[DFT (r2SCAN)] hydroxylated m-HfO2 (-111) with 2.3/nm² terminal OH and 2.3/nm² bridging OH, subsequently modified by replacing OH with F (4.6/nm²), recoil ejection of Hf from the surface, kick along the outward normal to the Hf atom, which has 5 Hf-O and 2 Hf-F bonds to the surface and lies 1.19 Å below the highest atom, 1.31 nm² cell at 0 K: mean Hf–O anchoring bond length, pre-kick = 2.12 Å, mean Hf–F anchoring bond length, pre-kick = 2.36 Å, Bader charge on the kicked Hf atom before the kick = 2.68 e, mean partial charge from Bader analysis on the fluorine attached to it before momentum transfer = -0.76 e, mean partial charge from Bader analysis on the oxygen attached to it before momentum transfer = -1.30 e